First-principles data

The reaction O-H* + Hf(NO3)4 → O-Hf(NO3)3* + HNO3 at a full inhibitor layer of (dimethylamino)trimethylsilane (bound by SiMe3(NMe2) + H* → SiC3H9* + C2H7N; 2.5 per nm²), less one molecule per cell, on amorphous HfO2 with 6.7 OH per nm² (1.19 nm² cell) was studied in optB88-vdW//r²SCAN+rVV10 (remark: not checked against measurements; one patch of a glass that a learned potential made), where its reaction energy (from the separated reactants to the separated products) equals -1.40 eV.